Hf4N2O5 (I4cm, #108)
functional: MACE-MPA-0 (machine-learned potential)
remark: without LO-TO splitting
top zone-centre optical mode: 726 1/cm

WCo2Zn (P4/mmm, #123), under biaxial strain of -2.4% in the (001) plane
functional: DFT (PBEsol)
remark: doubtful
E(ε) − E(0): 13.83 meV/atom

Mg5ZnSe3Te3 (P3m1), +0.75% biaxial strain in the (11-20) plane
functional: DFT (r2SCAN)
volume per atom: 29.3 Å³ per atom

BaAu2SiS3Se (C2, #5), 50% unlike-species pairs, C2 ordering
functional: hybrid DFT (HSE06)
formation energy: -0.93 eV per atom